Calculated properties

TaSi3C4 (space group Cm)
functional: DFT-r2SCAN
lattice constant a: 9.476 Å
lattice constant b: 2.757 Å
lattice constant c: 6.933 Å

triclinic HfSiC₂ (space group P1, No. 1)
functional: DFT-PBEsol
lattice constant a: 3.286 Å
lattice constant b: 5.967 Å
lattice constant c: 10.89 Å

monoclinic Al₈Co₃ (space group C2/m, No. 12)
functional: DFT (LDA)
lattice constant a: 8.320 Å
lattice constant b: 3.624 Å
lattice constant c: 9.672 Å
density: 4.623 g/cm³
mean distance to the nearest neighbour: 2.538 Å
β of the conventional cell: 104.7 °

monoclinic Nb₂YLaO₈ (space group C2, No. 5), Hf_Nb (site 2 of 2), on 1 of 4 sublattice sites
functional: DFT-PBEsol
lattice constant a: 7.123 Å
lattice constant b: 11.11 Å
lattice constant c: 5.128 Å
mean distance from the doped site to its 4 nearest neighbours: 2.003 Å
change in volume per atom: 0.446 %